First-principles data

According to ωB97M-V/C-PCM//B3LYP-D4, the aqueous cleavage of the Si-C bond of Si(OH)3-CH2SiH3 (a cluster model of SiC or SiCO) by acid hydrolysis with H3O⁺ (1 further explicit water, etchant at 1 mol/L, dissociative path) (remark: this method missed its lab check; with so few waters the separated reactants lie too high, so the etchant seems too reactive) has an effective activation Gibbs energy at 25 °C (maximum rise above the lowest preceding minimum, reactants included) of 143.1 kJ mol⁻¹ and a decadic logarithm of the Eyring–Polanyi rate per bond in s⁻¹ at 25 °C with etchant at 1 mol dm⁻³ of -12.3.

According to r²SCAN-D4/SMD//B3LYP-D4, the aqueous Ti(OH)3-OTi(OH)3 + H3PO4 reaction (Ti–O cleavage, TiO2 cluster model) (3 additional explicit water molecules, 1 M etchant, pathway in which the metal first binds the incoming group) (remark: this method missed its lab check; rough, as its top isn't a saddle; B3LYP-D4 and ωB97M-V disagree, so the saddle may be misplaced; the metal has fewer neighbors than in many solids, so may react far more easily than its film; the metal may hold too few waters; ωB97M-V's barriers on metals are below measured ones; forms with a further bridge, which can be much lower, were left out) has an effective activation Gibbs energy at 25 °C (maximum rise above the lowest preceding minimum, reactants included) of 45.7 kJ mol⁻¹ and a decadic logarithm of the Eyring–Polanyi rate per bond in s⁻¹ at 25 °C with etchant at 1 mol dm⁻³ of 4.8.

At the DLPNO-CCSD(T)/CBS//B3LYP-D4 plus ωB97M-V/SMD solvation level, HF2⁻-induced Si–Si cleavage of Si(OH)3-SiH3 in water (cluster model for Si) (3 additional explicit H₂O, etchant at 1 mol L⁻¹, alternative pathway (associative) rather than the lowest found) (remark: this method missed its lab check) shows an effective activation Gibbs energy at 25 °C (maximum rise above the lowest preceding minimum, reactants included) of 62.0 kJ mol⁻¹.

According to ωB97M-V/C-PCM//B3LYP-D4, the reaction of aqueous HF2⁻ with Si(OSiH3)(SiH3)2-H (a cluster model of the native oxide on silicon) that breaks the Si-H bond (3 additional explicit water molecules, 1 M etchant, associative mechanism) (remark: this method missed its lab check; rough, as its top isn't a saddle) has an effective activation Gibbs energy at 25 °C (maximum rise above the lowest preceding minimum, reactants included) of 91.9 kJ mol⁻¹ and a decadic logarithm of the Eyring–Polanyi rate per bond in s⁻¹ at 25 °C with etchant at 1 mol dm⁻³ of -3.3.

According to r²SCAN-D4/SMD//B3LYP-D4, the aqueous In(OH)2(H2O)-PH2 + HF reaction (In–P cleavage, InP cluster model) (no further explicit waters, etchant at 1 mol/L, a path on which the metal first binds the new group) (remark: this method missed its lab check; the metal has fewer neighbors than in many solids, so may react far more easily than its film; the metal may hold too few waters; ωB97M-V's barriers on metals are below measured ones) has a Δ‡G at 25 °C (greatest increase from the reactants or any preceding local minimum, counting those off the path) of 93.4 kJ mol⁻¹ and a decadic logarithm of the Eyring–Polanyi rate per bond in s⁻¹ at 25 °C with etchant at 1 mol dm⁻³ of -3.6.

At the ωB97M-V/SMD//B3LYP-D4 level, aqueous Ge-H scission on germanium (Ge(GeH3)F2-H cluster) with F⁻ as the etching species (3 additional explicit water molecules, 1 M etchant, associative mechanism) (remark: this method missed its lab check; ωB97M-V's barriers for Ge and SiGe are far above those from measured etch rates) shows an effective activation Gibbs energy at 25 °C (maximum rise above the lowest preceding minimum, reactants included) of 142.5 kJ mol⁻¹, a decadic logarithm of the Eyring–Polanyi rate per bond in s⁻¹ at 25 °C with etchant at 1 mol dm⁻³ of -12.2 and a per-bond log_10(k_TST/L mol⁻¹ s⁻¹) at 25 °C in the dilute limit of -12.2.

At the ωB97M-V/C-PCM//B3LYP-D4 level, the aqueous cleavage of the Si-N bond of Si(NHSiH3)2(OH)-NHSiH3 (a cluster model of silicon nitride) by water (helped by ethylenediamine) (3 further explicit waters, etchant at 1 mol/L, an alternative to the lowest path found, associative path) (remark: this method missed its lab check; ωB97M-V's Si-N barriers are far below those from measured etch rates) shows an effective activation Gibbs energy at 25 °C (maximum rise above the lowest preceding minimum, reactants included) of 67.8 kJ mol⁻¹.

According to ωB97M-V/C-PCM//B3LYP-D4, the aqueous oxidation of the Si-H bond of SiH2(SiH3)-H (a cluster model of silicon) by peracetic acid (3 further explicit waters, etchant at 1 mol/L, multistep oxidation) (remark: this method missed its lab check) has an effective activation Gibbs energy at 25 °C (maximum rise above the lowest preceding minimum, reactants included) of 153.9 kJ mol⁻¹ and a decadic logarithm of the Eyring–Polanyi rate per bond in s⁻¹ at 25 °C with etchant at 1 mol dm⁻³ of -14.2.